Computed values

| formula | space group | case | functional | remark | net spin on the atom (in its Voronoi cell) [electrons] |
|---|---|---|---|---|---|
| beta-silicon nitride | - | phosphorus-for-silicon substitution complexed with a missing nitrogen atom, charge -1, spin 1/2, on the N site with 3 Si at a mean 1.74 Å, about C1 symmetry, nucleus: Si with 4 N at 1.73 to 1.74 Å, 3.14 Å from the atom with the most spin | DD-PBE0 on HSE06 geometries | this charge is never the stable one | 0.009 |
| diamond cubic Si | Fd-3m | Se on Si's site next to a vacancy of Si, charge -1, spin 1/2, about Cs symmetry, nucleus: Si with 4 Si at 2.36 Å, 4.05 Å from the atom with the most spin, mean of 2 alike | r2SCAN on HSE06 geometries | sensitive to the k-mesh | 0.017 |
| 4H-silicon carbide | - | missing carbon atom complexed with hydrogen at an interstitial site, 4H polytype, charge 0, spin 1/2, on the quasi-cubic site of C, about Cs symmetry, nucleus: Si with 4 C at 1.87 to 1.90 Å, 3.02 Å from the atom with the most spin, mean of 2 alike | DD-PBE0 on HSE06 geometries | - | 0.013 |
| monoclinic hafnium oxide | P2$_{1}$/c, No. 14 | titanium-for-hafnium substitution, charge +1, spin 1/2, about C1 symmetry, nucleus: Ti with 7 O at 1.88 to 2.24 Å, part of the defect, 2.07 Å from the atom with the most spin | PBEsol on HSE06 geometries | - | -0.026 |
| alpha-quartz silica | - | native oxygen interstitial complexed with a native oxygen interstitial, charge +1, spin 1/2, about C2 symmetry, nucleus: Si with 4 O at 1.60 to 1.64 Å, 2.75 Å from the atom with the most spin, mean of 2 alike | r2SCAN on HSE06 geometries | - | 0.000 |